According to transition-state theory on HSE06-D3(BJ)//r²SCAN+rVV10, the reaction [C7H18NO2Si]* + Ru(tmm)(CO)3 → [C7H18NO2Si]Ru(tmm)(CO)2* + CO (Ru(tmm)(CO)3 = tricarbonyl(trimethylenemethane)ruthenium) at a full inhibitor layer of (3-aminopropyl)triethoxysilane (bound by APTES + H* → SiC7H18NO2* + C2H6O; 1.4 per nm²) on amorphous SiO2 with 4.1×10¹⁴ OH/cm² (10 Pa gas pressure, 1.45 nm² cell) (remark: not checked against measurements; an unconfirmed saddle; one patch of a glass that a learned potential made; other bonds change too; the slab has a lower form; with estimated vibrations) has a Arrhenius activation energy of the reaction from the adsorbed state (250 °C) of 1.67 eV, a log10 of the rate constant of the reaction from the adsorbed state in s⁻¹ (250 °C) of -4.2, a log10 of the reverse rate constant in s⁻¹ (250 °C) of 4.2 and a log10 of the reaction probability per collision (250 °C) of -16.7.